Computed values

Compound, Symmetry, System, Method, Adsorption energy of H on an anion [eV]
NaGdTiO4(011), #57, on: anion, r2SCAN+U, 0.28
Ruddlesden-Popper SrNdCoO4(110), #107, -, r2SCAN+U, -1.83